Computed values

Q: What does GGA-PBE give for a neutral indium-on-arsenic antisite (In_{As}) in Ni₆InAs (P4/mmm) (32-atom cell)?
A: The near-Fermi-level density of states (DOS, window half-width ≈ 0.4 eV) is 0.794 states/eV per atom and the maximum spin magnetic moment on a single atom is 0.091 Bohr magnetons.

Q: What does GGA-PBEsol give for a (112̄0)-oriented surface of ordered Ga₀.₅Al₀.₅N (P3m1) (9.4 Å film)?
A: The average distance from each atom to its closest neighbor is 1.866 Å, the film thickness measured between the outermost atomic centers is 7.988 Å and the separation of the closest pair of atoms is 1.797 Å.

Task: estimate the r2SCAN meta-GGA result for a zinc-on-aluminum substitution (Zn_{Al}) (next to 6 Al and 6 Mg) in Mg₃Al₄ (C2/m) (8.33% Zn) (remark: doubtful: the cells may differ in a second way, such as a distortion that only some of them made, so their differences needn't come from the stated change).
Answer: near-Fermi-level density of states (DOS, window half-width ≈ 0.4 eV) 0.369 states/eV per atom

Task: estimate the PET-OMat-S (machine-learned potential) result for a lead-on-gallium substitution (Pb_{Ga}) in Ag₂Ga₂TeSe₃ (Fmm2) (1 in 8).
Answer: substitution energy 0.8 eV